Task: estimate the HSE06 hybrid DFT result for an O vacancy near the interface of HfO2 on GaN(0001) (0.8 Å into the amorphous HfO2 from interface 1, the Ga face, (0001), of GaN against HfO2, at a site bonded to 1 Ga + 2 Hf) (remark: one site in one model; shallow levels aren't counted; includes a wider rearrangement of the stack; a lower structure may be missing).
Answer: lowest-energy charge state with the Fermi level at the GaN valence band edge 2 e and thermodynamically stable charge state at E_F = E_CBM in GaN 0.00 e

Task: estimate the TASK result for a near-interface H interstitial at Al₂SiO₅ on GaN(0001) (3.9 Å into the GaN from interface 1, the Ga face, (0001), of GaN against Al2SiO5, bonded to 1 N at charge +1, bonded to 3 Ga at charge -1) (remark: one site in one model; shallow levels aren't counted; its depth differs with its charge).
Answer: lowest-energy charge state with the Fermi level at the GaN valence band edge 1 e and thermodynamically stable charge state at E_F = E_CBM in GaN -1 e

Task: estimate the HISS result for H_i near the SiO₂/GaN interface, both polar faces of GaN (1.8 Å into the amorphous SiO2 from interface 1, the Ga face, (0001), of GaN against SiO2, bonded to 1 O at charge +1, bonded to 1 Si at charge -1) (remark: one site in one model; shallow levels aren't counted; includes a wider rearrangement of the stack; its depth differs with its charge).
Answer: lowest-energy charge state with the Fermi level at the GaN valence band edge 1 e and thermodynamically stable charge state at E_F = E_CBM in GaN -1 e

Q: What does HSE06 hybrid DFT give for Ca substituting for Ga near the Si₃N₄/GaN interfaces on both polar faces (3.0 Å into the GaN from interface 1, the Ga face, (0001), of GaN against Si3N4) (remark: one site in one model; shallow levels aren't counted)?
A: The lowest-energy charge state with the Fermi level at the GaN valence band edge is 0.00 e and the thermodynamically stable charge state at E_F = E_CBM in GaN is -1 e.

Task: estimate the r2SCAN meta-GGA result for an O vacancy near the interface of Al2O3 on GaN(0001) (1.1 Å into the amorphous Al2O3 from interface 1, the Ga face, (0001), of GaN against Al2O3) (remark: one site in one model; shallow levels aren't counted; includes a wider rearrangement of the stack; a lower structure may be missing).
Answer: lowest-energy charge state with the Fermi level at the GaN valence band edge 2 e and thermodynamically stable charge state at E_F = E_CBM in GaN 0.00 e

Q: What does TASK give for an Al vacancy near the heterointerface of Al₀.₅Ga₀.₅N grown pseudomorphically on GaN(0001) (6.0 Å into the Al0.5Ga0.5N from interface 2, the N face, (000-1), of GaN against Al0.5Ga0.5N, at a site bonded to 4 N) (remark: one site in one model; shallow levels aren't counted)?
A: The lowest-energy charge state with the Fermi level at the GaN valence band edge is 0.00 e and the thermodynamically stable charge state at E_F = E_CBM in GaN is -3 e.